Simulation summary

When orthorhombic Rb2TlMgF5 (Immm, orthorhombic) is calculated with r²SCAN, the electron density of states mass is 0.90 m_e, the effective density of conduction states at 300 K is 2.2e+19 per cm³, the distance to the next conduction band is 2.10 eV, the hole mass is 2.4 m_e, the hole density of states mass is 5.5 m_e and the effective density of valence states at 300 K is 3.3e+20 per cm³.
When triclinic C13H15ClO7 (P1, triclinic) is calculated with r²SCAN+rVV10, the electron density of states mass is 3.7 m_e, the effective density of conduction states at 300 K is 1.8e+20 per cm³, the distance to the next conduction band is 0.60 eV, the hole mass is 4.8 m_e, the hole density of states mass is 5.2 m_e and the effective density of valence states at 300 K is 3e+20 per cm³.